{"compound": "Zr2AgAuZn2", "space_group": "P-6m2", "system": "at 5 GPa", "method": "LDA", "electronic density of states near the Fermi level (within about 0.2 eV) [states/eV per atom]": 0.540}
{"compound": "tetragonal ZrNi2Si2", "space_group": "No. 139", "system": "-2.25% (110) biaxial strain", "method": "GAM", "electronic density of states near the Fermi level (within about 0.2 eV) [states/eV per atom]": 0.570, "E(ε) − E(0) [meV/atom]": 21.43, "average in-plane stress (σxx + σyy)/2 (tensile > 0) [GPa]": -11.56}
{"compound": "hexagonal W2AlC", "space_group": "No. 194", "system": "-2.25% (10-10) biaxial strain, out-of-plane dimension fixed", "method": "HSE", "electronic density of states near the Fermi level (within about 0.2 eV) [states/eV per atom]": 0.370, "E(ε) − E(0) [meV/atom]": 24.97, "average in-plane stress (σxx + σyy)/2 (tensile > 0) [GPa]": -14.51}
{"compound": "Hf2V3Mn", "space_group": "R-3m", "method": "HISS", "electronic density of states near the Fermi level (within about 0.2 eV) [states/eV per atom]": 0.722}